compound, space group, theory, cell volume per atom [Å^3/atom]
tetragonal K2Hg2Cd4Te7, P42nm, HSE06 hybrid DFT, 36.5